Calculated properties

KNbO3 in its perovskite form, (110)-oriented film, +2% biaxial strain, Cm, apc ≤ bpc, single-domain, 0 K, clamped by r2SCAN+rVV10 with PBEsol's Born charges and ε∞ (remark: this method missed its lab check; functionals give different space groups; the cell is polar, so this may be a frozen ferroelectric's response; one mode may be slightly unstable; r2SCAN+rVV10 missed a lab check of how strain shifts anatase's soft mode) -> P_ind normal to the film (E = 1 MV/cm, softer sense) 3.68 μC cm⁻², stored energy density at an out-of-plane field of 1 MV/cm in the softer direction 1.86 J/cm³
PbTiO3 in its perovskite form, film, (111) orientation, 0% biaxial strain, space group No. 8 (Cm), pseudocubic axes a ≤ b ≤ c, monodomain, T = 0 K, strain clamped by DFT-PBEsol (remark: the same calculation in r2SCAN+rVV10 missed its lab check; the cell is polar, so this may be a frozen ferroelectric's response; r2SCAN+rVV10 missed a lab check of how strain shifts anatase's soft mode) -> P_ind normal to the film (E = 1 MV/cm, softer sense) 22.96 μC cm⁻², stored energy density at an out-of-plane field of 1 MV/cm in the softer direction 11.50 J/cm³